Computed values

## beta-silicon carbide, $\mathrm{N_{i}}$, charge state +1, 2 unpaired electrons, free-carrier scattering neglected, defect concentration 1 × 10²⁰ cm⁻³
r2SCAN + T-matrix and Boltzmann transport results
remark: this method missed its lab check on dopants that give free carriers; the defect's scattering is probably a little low; leaves out scattering by the defect's spin or reorientation; may not be converged in the phonon mesh
lattice contribution to the thermal conductivity at 200 K: 418 W/mK
lattice contribution to the thermal conductivity at 400 K: 210 W/mK
lattice contribution to the thermal conductivity at 600 K: 144 W/mK

## α-Al2O3 [R-3c], Hf on Al's site, charge -1, no free-carrier scattering, 1e20 defects/cm³, averaged over directions
PBEsol (partly with r2SCAN force constants) + T-matrix and Boltzmann transport results
remark: the same calculation in r2SCAN missed its lab check on dopants that give free carriers; the defect's scattering is probably a little low; may not be converged in the phonon mesh
lattice contribution to the thermal conductivity at 200 K: 31.4 W/mK
lattice contribution to the thermal conductivity at 400 K: 17.2 W/mK
lattice contribution to the thermal conductivity at 600 K: 12.3 W/mK

## C [Fd-3m], interstitial Ar, neutral, 1e20 defects/cm³
HSE06 (partly with r2SCAN force constants) + T-matrix and Boltzmann transport results
remark: the same calculation in r2SCAN missed its lab check; from a small supercell, whose images affect the defect strongly
lattice contribution to the thermal conductivity at 200 K: 1300 W/mK
lattice contribution to the thermal conductivity at 400 K: 526 W/mK
lattice contribution to the thermal conductivity at 600 K: 431 W/mK

## MgO [Fm-3m], Re on Mg's site, charge -1, no free-carrier scattering, 1e20 defects/cm³
HSE06 (partly with r2SCAN force constants) + T-matrix and Boltzmann transport results
remark: the same calculation in r2SCAN missed its lab check on dopants that give free carriers; the defect's scattering is probably a little low
lattice contribution to the thermal conductivity at 200 K: 44.0 W/mK
lattice contribution to the thermal conductivity at 400 K: 26.7 W/mK
lattice contribution to the thermal conductivity at 600 K: 18.5 W/mK